First-principles data

PBEsol gives AuLaOS in No. 67 a computed Eg^dir of 0.913 eV.

vdW-DF-cx predicts that Li2RbSbBr6 in No. 148 (+1.6% biaxial strain in the (0001) plane, other dimensions held) (remark: without LO-TO splitting) has a top zone-centre optical mode of 292 1/cm.

HSE06 predicts that CdAs2 (cadmium diarsenide) in No. 98 (-0.8% uniaxial strain along [001]) has a lowest ω_opt(Γ) (< 0 if imaginary) of 52.67 1/cm.

In experiments on Ag2CO3 (P21/m), the band gap is 2.5 eV (monoclinic). HSE06 gives Ag2CO3 (silver carbonate) in No. 11 a computed band gap of 2.05 eV.